Calculated properties

| compound | case | method | remark | result |
|---|---|---|---|---|
| Si-N scission by HF with HCl (aqueous, SiCN modeled as the cluster Si(CH3)(NH2)2-NHSiH3) | extra explicit H2O: 3, etchant: 1 mol/L, preassociated, mechanism: associative | PBE0-D3(BJ)/SMD//B3LYP-D4 | this method missed its lab check; the change with temperature is unreliable; probably overstates the barrier, as another protonated group would leave first; ωB97M-V's Si-N barriers are far below those from measured etch rates | lg(k/s⁻¹) per bond from Eyring theory at 80 °C and c(preassociated etchant) = 1 mol/L 5.4 |
| HF2⁻-induced splitting of VO(OH)2-OVO(OH)2 (V2O5 model cluster) at its V–O bond under aqueous conditions | 3 additional explicit waters, etchant concentration 1 mol/L, via initial coordination of the entering group to the metal | LC-ωPBE-D3(BJ)/SMD//B3LYP-D4 | this method missed its lab check; the change with temperature is unreliable; the metal has fewer neighbors than in many solids, so may react far more easily than its film; the metal may hold too few waters; ωB97M-V's barriers on metals are below measured ones; forms with a further bridge, which can be much lower, were left out | log10 k (Eyring, per bond, k in s⁻¹, 80 °C, 1 M etchant) 5.7 |
| aqueous oxidation of the Si-Si bond of Si(OH)3-SiH2BH3⁻ (a cluster model of boron-doped silicon) by peracetic acid | 3 extra explicit H2O, [etchant] = 1 M, multistep oxidation pathway | r2SCAN-D4/SMD//B3LYP-D4 | this method missed its lab check; the change with temperature is unreliable | log10 k (Eyring, per bond, k in s⁻¹, 80 °C, 1 M etchant) -0.6 |
| OH⁻-induced splitting of Si(OSiH3)F2-OSiH3 (SiO2 model cluster) at its Si–O bond under aqueous conditions | 1 extra explicit H2O, etchant concentration 1 mol/L, stepwise via adduct | PBE0-D3(BJ)/SMD//B3LYP-D4 | this method missed its lab check; the change with temperature is unreliable; with so few waters the barrier may be far off | log10 k (Eyring, per bond, k in s⁻¹, 80 °C, 1 M etchant) 4.0 |
| oxidation of GeH3-H at the Ge-H bond by aqueous H2O2 in the presence of HCl | 3 more explicit waters, c(etchant) = 1 mol/L, etchant preassembled, oxidation in one step | ωB97M-V/C-PCM//B3LYP-D4 | this method missed its lab check; the change with temperature is unreliable; B3LYP-D4 and ωB97M-V disagree, so the saddle may be misplaced; probably too high, as this functional overestimates saddles with a long O-O bond; ωB97M-V's barriers for Ge and SiGe are far above those from measured etch rates | lg(k/s⁻¹) per bond from Eyring theory at 80 °C and c(preassociated etchant) = 1 mol/L -8.1 |
| reaction of GeH3-H with aqueous H3O⁺ that breaks the Ge-H bond by acid hydrolysis | 3 extra explicit H2O, [etchant] = 1 M, direct route, no adduct | LC-ωPBE-D3(BJ)/SMD//B3LYP-D4 | this method missed its lab check; the change with temperature is unreliable; ωB97M-V's barriers for Ge and SiGe are far above those from measured etch rates | log10 k (Eyring, per bond, k in s⁻¹, 80 °C, 1 M etchant) -10.6; log10 k (Eyring, per bond, k in s⁻¹, 160 °C, 1 M etchant) -7.6 |
| the aqueous oxidation of the Si-Ge bond of SiH(GeH3)(OH)-GeH3 (a cluster model of SiGe) by peracetic acid with HF | 3 further explicit waters, etchant at 1 mol/L, its parts already together, multistep oxidation | ωB97M-V/C-PCM//B3LYP-D4 | this method missed its lab check; the change with temperature is unreliable; ωB97M-V's barriers for Ge and SiGe are far above those from measured etch rates | lg(k/s⁻¹) per bond from Eyring theory at 80 °C and c(preassociated etchant) = 1 mol/L -1.0 |
| the aqueous oxidation of the Si-Si bond of Si(OH)3-Si(SiH3)2GeH3 (a cluster model of SiGe) by peracetic acid | 3 further explicit waters, etchant at 1 mol/L, multistep oxidation | LC-ωPBE-D3(BJ)/SMD//B3LYP-D4 | this method missed its lab check; the change with temperature is unreliable | log10 k (Eyring, per bond, k in s⁻¹, 80 °C, 1 M etchant) -1.2 |
| wet-chemical cleavage of Si(OSiH3)2(SiH3)-H at the Si-H bond by OH⁻ together with N(CH3)4⁺ in aqueous medium, as a model of native oxide on Si | extra explicit H2O: 3, etchant: 1 mol/L, preassociated, mechanism: associative | LC-ωPBE-D3(BJ)/SMD//B3LYP-D4 | this method missed its lab check; the change with temperature is unreliable | lg(k/s⁻¹) per bond from Eyring theory at 80 °C and c(preassociated etchant) = 1 mol/L 6.2 |
| breaking of the Ga-O bond in a cluster model of Ga2O3, GaF2(H2O)-OGa(OH)2(H2O), on reaction with H3PO4 in the aqueous phase | 3 additional explicit waters, etchant concentration 1 mol/L, via initial coordination of the entering group to the metal | r2SCAN-D4/SMD//B3LYP-D4 | this method missed its lab check; the change with temperature is unreliable; the metal has fewer neighbors than in many solids, so may react far more easily than its film; the metal may hold too few waters; ωB97M-V's barriers on metals are below measured ones; forms with a further bridge, which can be much lower, were left out | log10 k (Eyring, per bond, k in s⁻¹, 80 °C, 1 M etchant) 8.1; log10 k (Eyring, per bond, k in s⁻¹, 160 °C, 1 M etchant) 9.0 |
| aqueous oxidation of the Si-B bond of SiH2(OH)-BH3⁻ (a cluster model of boron-doped silicon) by H2O2 with NH3 | 3 more explicit waters, c(etchant) = 1 mol/L, etchant preassembled, oxidation in one step | LC-ωPBE-D3(BJ)/SMD//B3LYP-D4 | this method missed its lab check; the change with temperature is unreliable | lg(k/s⁻¹) per bond from Eyring theory at 80 °C and c(preassociated etchant) = 1 mol/L -8.3 |
| breaking of the Ga-N bond in a cluster model of GaN, Ga(OH)F(H2O)-NHGa(OH)2(H2O), on reaction with HCl in the aqueous phase | 3 extra explicit H2O, [preassociated etchant] = 1 M, via initial coordination of the entering group to the metal | LC-ωPBE-D3(BJ)/SMD//B3LYP-D4 | this method missed its lab check; the change with temperature is unreliable; the metal has fewer neighbors than in many solids, so may react far more easily than its film; the metal may hold too few waters; ωB97M-V's barriers on metals are below measured ones; forms with a further bridge, which can be much lower, were left out | lg(k/s⁻¹) per bond from Eyring theory at 80 °C and c(preassociated etchant) = 1 mol/L 3.7 |
| HF2⁻-induced splitting of Si(OH)2F-OSiH3 (SiO2 model cluster) at its Si–O bond under aqueous conditions | extra explicit waters: 6, etchant: 1 M, mechanism: associative | PBE0-D3(BJ)/SMD//B3LYP-D4 | this method missed its lab check; the change with temperature is unreliable | log10 k (Eyring, per bond, k in s⁻¹, 80 °C, 1 M etchant) 5.6 |
| reaction of H3O⁺(aq) with the Sc2O3 model cluster ScF2(H2O)-OSc(OH)2(H2O) that hydrolyzes the Sc–O bond | 3 additional explicit water molecules, 1 M etchant, hydrolysis | r2SCAN-D4/SMD//B3LYP-D4 | this method missed its lab check; the change with temperature is unreliable; the metal has fewer neighbors than in many solids, so may react far more easily than its film; the metal may hold too few waters; ωB97M-V's barriers on metals are below measured ones; forms with a further bridge, which can be much lower, were left out | log10 k (Eyring, per bond, k in s⁻¹, 80 °C, 1 M etchant) 6.5; log10 k (Eyring, per bond, k in s⁻¹, 160 °C, 1 M etchant) 7.6 |
| Si-O bond cleavage in the Si(OH)3-OC2H5 cluster model of deposited SiO2 by the OH⁻ anion in aqueous solution | extra explicit waters: 3, etchant: 1 M, mechanism: associative | r2SCAN-D4/SMD//B3LYP-D4 | this method missed its lab check; the change with temperature is unreliable | log10 k (Eyring, per bond, k in s⁻¹, 80 °C, 1 M etchant) 5.5 |
| H3PO4-mediated Ge–Si bond hydrolysis in GeH(OH)2–SiH3 (SiGe cluster model) in water | 3 extra explicit H2O, [etchant] = 1 M, direct route, no adduct | PBE0-D3(BJ)/SMD//B3LYP-D4 | this method missed its lab check; the change with temperature is unreliable; ωB97M-V's barriers for Ge and SiGe are far above those from measured etch rates | log10 k (Eyring, per bond, k in s⁻¹, 80 °C, 1 M etchant) -11.3; log10 k (Eyring, per bond, k in s⁻¹, 160 °C, 1 M etchant) -8.8 |
| OH⁻-induced splitting of SiF3-OSiH3 (SiO2 model cluster) at its Si–O bond under aqueous conditions | extra explicit waters: 6, etchant: 1 M, mechanism: associative | LC-ωPBE-D3(BJ)/SMD//B3LYP-D4 | this method missed its lab check; the change with temperature is unreliable | log10 k (Eyring, per bond, k in s⁻¹, 80 °C, 1 M etchant) 5.6 |
| the aqueous cleavage of the Ti-N bond of TiF3-NHTi(OH)3 (a cluster model of the oxidised surface of a nitride of Ti) by HO2⁻ (keeping its O-O bond) | 3 further explicit waters, etchant at 1 mol/L, a path on which the metal first binds the new group | r2SCAN-D4/SMD//B3LYP-D4 | this method missed its lab check; the change with temperature is unreliable; the metal has fewer neighbors than in many solids, so may react far more easily than its film; the metal may hold too few waters; ωB97M-V's barriers on metals are below measured ones; forms with a further bridge, which can be much lower, were left out | log10 k (Eyring, per bond, k in s⁻¹, 80 °C, 1 M etchant) 8.5 |
| aqueous-phase scission of the silicon–oxygen bond in Si(OH)2F-OSiH3 (a molecular model for SiO2) by the F⁻ ion | extra explicit waters: 6, etchant: 1 M, mechanism: associative | PBE0-D3(BJ)/SMD//B3LYP-D4 | this method missed its lab check; the change with temperature is unreliable | log10 k (Eyring, per bond, k in s⁻¹, 80 °C, 1 M etchant) 3.3 |
| HF2⁻-induced splitting of WO2(OH)-OWO2OH (WO3 model cluster) at its W–O bond under aqueous conditions | 1 further explicit water, 1 mol/L etchant, metal-first pathway (the new group binds the metal first) | ωB97M-V/C-PCM//B3LYP-D4 | this method missed its lab check; the change with temperature is unreliable; the metal has fewer neighbors than in many solids, so may react far more easily than its film; the metal may hold too few waters; with so few waters the barrier may be far off; ωB97M-V's barriers on metals are below measured ones; forms with a further bridge, which can be much lower, were left out | log10 k (Eyring, per bond, k in s⁻¹, 80 °C, 1 M etchant) 6.3 |
| Y-O bond breaking by H2O2(aq), without O-O scission, in Y2O3 modeled as an Y(OH)F(H2O)-OY(OH)2(H2O) cluster | 3 additional explicit waters, etchant concentration 1 mol/L, via initial coordination of the entering group to the metal | LC-ωPBE-D3(BJ)/SMD//B3LYP-D4 | this method missed its lab check; the change with temperature is unreliable; the metal has fewer neighbors than in many solids, so may react far more easily than its film; the metal may hold too few waters; ωB97M-V's barriers on metals are below measured ones; forms with a further bridge, which can be much lower, were left out | log10 k (Eyring, per bond, k in s⁻¹, 80 °C, 1 M etchant) 7.0 |
| aqueous cleavage of the Ga-O bond of Ga(OH)2(H2O)-OZn(OH)(H2O)2 (a cluster model of an oxide of In, Ga, Zn or Sn, such as IGZO or ITO) by H2O2 (keeping its O-O bond) | 3 additional explicit waters, etchant concentration 1 mol/L, via initial coordination of the entering group to the metal | r2SCAN-D4/SMD//B3LYP-D4 | this method missed its lab check; the change with temperature is unreliable; the metal has fewer neighbors than in many solids, so may react far more easily than its film; the metal may hold too few waters; ωB97M-V's barriers on metals are below measured ones; forms with a further bridge, which can be much lower, were left out | log10 k (Eyring, per bond, k in s⁻¹, 80 °C, 1 M etchant) 7.5 |
| aqueous cleavage of the Si-O bond of Si(OH)2-O in the ring Si(OH)2O(SiH2O)4 (a cluster model of SiO2) by H2F3⁻ | extra explicit waters: 3, etchant: 1 M, mechanism: associative | ωB97M-V/C-PCM//B3LYP-D4 | this method missed its lab check; the change with temperature is unreliable | log10 k (Eyring, per bond, k in s⁻¹, 80 °C, 1 M etchant) 4.5 |
| HF-induced Si–C bond scission in Si(OH)3–CH3 (low-k OSG cluster model) in water | no extra explicit H2O, [etchant] = 1 M, associative mechanism | r2SCAN-D4/SMD//B3LYP-D4 | this method missed its lab check; the change with temperature is unreliable | log10 k (Eyring, per bond, k in s⁻¹, 80 °C, 1 M etchant) -8.9 |
| reaction of H3O⁺(aq) with the SiO2 model cluster SiF3-OSi(OH)3 that hydrolyzes the Si–O bond | extra explicit waters: 2, etchant: 1 M, mechanism: associative | ωB97M-V/C-PCM//B3LYP-D4 | this method missed its lab check; the change with temperature is unreliable; probably too high, as the hydronium must stay beside the bond | log10 k (Eyring, per bond, k in s⁻¹, 80 °C, 1 M etchant) 0.0; log10 k (Eyring, per bond, k in s⁻¹, 160 °C, 1 M etchant) 0.5 |
| Si-O bond breaking by F⁻(aq) in a cluster model of hydrogen silsesquioxane (SiH2(OSiH3)-OSiH3) | extra explicit waters: 3, etchant: 1 M, mechanism: associative | ωB97M-V/C-PCM//B3LYP-D4 | this method missed its lab check; the change with temperature is unreliable; rough, as its top isn't a saddle | log10 k (Eyring, per bond, k in s⁻¹, 80 °C, 1 M etchant) 1.2 |
| HF2⁻-induced splitting of Si(OSiH3)F2-OSiH3 (SiO2 model cluster) at its Si–O bond under aqueous conditions | no extra explicit H2O, [etchant] = 1 M, associative mechanism | r2SCAN-D4/SMD//B3LYP-D4 | this method missed its lab check; the change with temperature is unreliable; with so few waters the barrier may be far off | log10 k (Eyring, per bond, k in s⁻¹, 80 °C, 1 M etchant) 3.5 |
| the aqueous cleavage of the Ge-O bond of GeH2(GeH3)-OH (a cluster model of germanium) by HF with H3O⁺ | 3 further explicit waters, etchant at 1 mol/L, its parts already together, associative path | LC-ωPBE-D3(BJ)/SMD//B3LYP-D4 | this method missed its lab check; the change with temperature is unreliable; rough, as its top isn't a saddle | lg(k/s⁻¹) per bond from Eyring theory at 80 °C and c(preassociated etchant) = 1 mol/L 9.4 |
| silicon–hydrogen bond cleavage by the NH2O⁻ ion in water for silicon modeled as a Si(SiH3)2(OH)-H cluster | extra explicit waters: 3, etchant: 1 M, mechanism: associative | DLPNO-CCSD(T)/CBS//B3LYP-D4 plus ωB97M-V/SMD solvation | this method missed its lab check; the change with temperature is unreliable | log10 k (Eyring, per bond, k in s⁻¹, 80 °C, 1 M etchant) 3.0 |
| Sc-O bond breaking by H2O2(aq), without O-O scission, in Sc2O3 modeled as a Sc(OH)F(H2O)-OSc(OH)2(H2O) cluster | 3 additional explicit waters, etchant concentration 1 mol/L, via initial coordination of the entering group to the metal | PBE0-D3(BJ)/SMD//B3LYP-D4 | this method missed its lab check; the change with temperature is unreliable; the metal has fewer neighbors than in many solids, so may react far more easily than its film; the metal may hold too few waters; ωB97M-V's barriers on metals are below measured ones; forms with a further bridge, which can be much lower, were left out | log10 k (Eyring, per bond, k in s⁻¹, 80 °C, 1 M etchant) 7.3 |
| aqueous-phase rupture of the Si–O linkage by H2O in hafnium silicate modeled as the cluster SiF3-OHf(OH)3 | pure water, 3 explicit water molecules added, via the associative pathway | r2SCAN-D4/SMD//B3LYP-D4 | this method missed its lab check; the change with temperature is unreliable; the metal has fewer neighbors than in many solids, so may react far more easily than its film; the metal may hold too few waters; forms with a further bridge, which can be much lower, were left out | log10 of the Eyring rate constant per bond (s⁻¹) in pure water at 80 °C 6.1; log10 of the Eyring rate constant per bond (s⁻¹) in pure water at 160 °C 7.2 |
| the aqueous cleavage of the Si-N bond of Si(SiH3)3-NHSiH3 (a cluster model of silicon-rich nitride) by water (helped by H3PO4) | 3 further explicit waters, etchant at 1 mol/L, direct path with no adduct | ωB97M-V/C-PCM//B3LYP-D4 | this method missed its lab check; the change with temperature is unreliable; ωB97M-V's Si-N barriers are far below those from measured etch rates | log10 k (Eyring, per bond, k in s⁻¹, 80 °C, 1 M etchant) 5.0; log10 k (Eyring, per bond, k in s⁻¹, 160 °C, 1 M etchant) 4.6 |